First-principles data

With GGA-PBE, we obtain for ordered CdS0.75Se0.25 (space group P-43m, cubic) (+2% [110] uniaxial strain) a ρ of 4.779 g/cm^3, an avg. NN distance r_NN of 2.590 Å, a minimum distance from Cd to its nearest neighbors of 2.579 Å, a maximum first-shell bond length around cadmium of 2.669 Å and a mean transverse normal strain of -0.702 %.

Calculations on Co3Cu (space group P-6m2, hexagonal) with RPBE (remark: doubtful: it includes the strain energy of another functional's geometry) yield a formation enthalpy of 0.1 eV per atom.